{"compound": "cesium zinc antimonide (CsZnSb2)", "space_group": "P4/nmm, #129", "method": "DFT-PBE", "net magnetic moment [μB/atom]": 0.0}
{"compound": "intermetallic PdCuBe2", "space_group": "Fm-3m, #225", "method": "DFT (r2SCAN)", "net magnetic moment [μB/atom]": 0.0}